compound & space group & functional & result \\
\hline
CoCu2Au3In6 & P2/m, monoclinic & DFT-PBE & E_f -0.05 eV atom⁻¹ \\
Si6C3SnGe2 & Cm, monoclinic & DFT-PBE & V/N 16.9 Å³ per atom \\
HfZr2CN2 & I4mm, tetragonal & DFT-PBE & near-Fermi-level density of states (DOS, window half-width ≈ 0.2 eV) 0.264 states/eV per atom \\
Co2CuAl & C2/c, monoclinic & DFT-PBEsol & E_f -0.10 eV atom⁻¹ \\